First-principles data

ωB97X predicts that monoclinic SnZrGe2O7 [C2] has a calculated largest energy gap near the Fermi level of 8.732 eV and a calculated electronic gap between occupied and empty levels of 8.732 eV.
SCAN gives cubic LaCu4In [F-43m] a calculated electronic gap between occupied and empty levels of 0.177 eV.
HSE gives the (100) surface of Ba3Pd2Ga2 [Immm] (8.7 Å film) a D(E) averaged from about 0.2 eV below to about 0.2 eV above EF of 0.610 states/eV per atom.
LDA gives orthorhombic CaZnIn4(110) [Cmcm] (13.0 Å thin film) (remark: doubtful) a D(E) averaged from about 0.2 eV below to about 0.2 eV above EF of 0.390 states/eV per atom.
rVV10 gives triclinic Mg2Cd2AsSe2I [P1] (remark: doubtful: it includes the strain energy of another functional's geometry) a mixing energy relative to Cd4AsSe2I and Mg4AsSe2I in the I-4 structure of -7.806 meV/atom.
GGA-PBEsol predicts that monoclinic RuNiGeSi [P21] has a cell volume per atom of 12.6 Å³ per atom.
WC predicts that substitutional Cd on the Bi site in triclinic MnBiNbO5 [P1] (1-in-4 replacement) has a M_tot per cell of 1 Bohr magnetons and a largest on-site spin moment of 4.507 Bohr magnetons.
HSE predicts that hexagonal ScCo6Ge4Si2(10-11) [P6/mmm] (11.2 Å thin film) (remark: doubtful: it includes the strain energy of another functional's geometry) has a surface energy of 2.06 J m⁻².
HSE predicts that substitutional Li on the Si site in tetragonal ZrNi2Si2 [I4/mmm] (1-in-10 replacement) has a D(E) averaged from about 0.4 eV below to about 0.4 eV above EF of 0.436 states/eV per atom.
r²SCAN gives rhombohedral Ti8AlS9 [R3m] (closely spaced dopants) a cell parameter a of 9.815 Å, a length of lattice vector c of 19.29 Å and a closest separation of the Al atom pair of 3.200 Å.
HSE gives substitutional Ag on the Au site (next to 2 Au, 2 In and 3 Sn) in orthorhombic Au4InSn2 [Pbam] (1-in-16 replacement) a ΔE_sub of 0.38 eV.
r²SCAN predicts that rhombohedral Zr5O8 [R-3m] has a D(E) averaged from about 0.4 eV below to about 0.4 eV above EF of 0.216 states/eV per atom.
PET-OMat-S (machine-learned potential) predicts that rhombohedral ordered Mg0.25Zn0.75InAsSe [R3m] has an elastic-constant Debye temperature TD of 239.6 K.
r²SCAN gives hexagonal YCu4Ga6 [P-6m2] a cell parameter a of 7.029 Å and a length of lattice vector c of 3.979 Å.
r2SCAN+rVV10 gives substitutional Sr on the Ba site (5-fold site) in tetragonal Ba2YO3F [P4/nmm] (1-in-8 replacement) a ΔE_sub of 0.13 eV.
r2SCAN+SOC gives tetragonal Zr2AuAg(110) [P4/mmm] (8.6 Å thin film) (remark: doubtful: it includes the strain energy of another functional's geometry) a surface energy of 1.44 J m⁻².
GGA-PBEsol predicts that monoclinic YBiO4 [C2/c] has a calculated direct gap Eg,dir of 0.849 eV.
MACE-MPA-0 (machine-learned potential) gives tetragonal VRu3Si2 [P4/mmm] an elastic constant C44 of 120.6 GPa, a Poisson's ratio νH in the Hill approximation of 0.326, a vL (polycrystal) of 6.955 km s⁻¹, a polycrystalline shear wave velocity of 3.537 km s⁻¹ and an elastic-constant Debye temperature TD of 503.1 K.
r²SCAN gives Ga substituting for Hg (site 2 of 2) in CdHg4Te5 [Cm] (1 in 12) a cell parameter a of 8.013 Å, a b-axis length of 23.11 Å, a length of lattice vector c of 4.669 Å, a mean dopant–neighbour distance over the 4 closest atoms of 2.696 Å and a volumetric strain based on volume per atom of -0.303 %.
GGA-PBEsol predicts that a neutral Co vacancy defect (site 1 of 4) in monoclinic Ti3NbCo8 [Cm] (36-atom cell, chemical potentials of the pure elements) has a formation enthalpy of 1.97 eV.
r²SCAN predicts that the (11-20) surface of BaZnSn [P63/mmc] (4.6 Å film) has a surface energy of 0.67 J m⁻².
HISS predicts that the (11-20) surface of HfNi2As2 [P-3m1] (7.9 Å film) has a calculated VBM–CBM gap of 0.00 eV.
r2SCAN+rVV10 gives the (110) surface of NbPd3Zn2 [P4/mmm] (6.0 Å film) a D(E) averaged from about 0.2 eV below to about 0.2 eV above EF of 0.536 states/eV per atom.
GGA-PBEsol predicts that monoclinic ordered CsFeI0.5Br2.5 [Cm] has a bulk modulus of 10 GPa.
MVS gives AlGa3Se4TeS [Pm] a calculated VBM–CBM gap of 2.68 eV.
PBEsol+SOC gives substitutional As on the C site in a sheet of CoC4N2H4Cl2 (1-in-8 replacement) a M_tot per cell of 1 Bohr magnetons, a largest on-site spin moment of 1.043 Bohr magnetons and a largest magnitude of the atomic orbital moment μL of 0.043 Bohr magnetons.
HSE06@PBE gives hexagonal ZnTe(10-10) [P63mc] (3.7 Å thin film) an E_vac − E_CBM of 3.22 eV. In experiments on ZnTe (zincblende, F-43m), the electron affinity is 3.53 eV (300 K).
HSE predicts that the (10-10) surface of YRu2 [P63/mmc] (4.5 Å film) has a D(E) averaged from about 0.2 eV below to about 0.2 eV above EF of 0.653 states/eV per atom.
LDA gives tetragonal CaB2C2(100) [I4/mcm] (10.7 Å thin film) (remark: doubtful: it includes the strain energy of another functional's geometry) a surface energy of 2.67 J m⁻².
GGA-PBEsol gives substitutional Mn on the Ti site in hexagonal TiPo [P63/mmc] (1-in-18 replacement) a cell parameter a of 3.878 Å, a length of lattice vector c of 7.099 Å, a mean dopant–neighbour distance over the 6 closest atoms of 2.779 Å and a volumetric strain based on volume per atom of 2.525 %.
HSE predicts that rock-salt GaTe(110) (4.1 Å thin film) has a calculated VBM–CBM gap of 0.00 eV. Experiment gives bulk GaTe (monoclinic, C2/m) a band gap of 1.7 eV.
HISS gives monoclinic ordered K0.4Li0.6Br(010) [C2/m] (4.2 Å thin film) an ionization energy of 7.89 eV.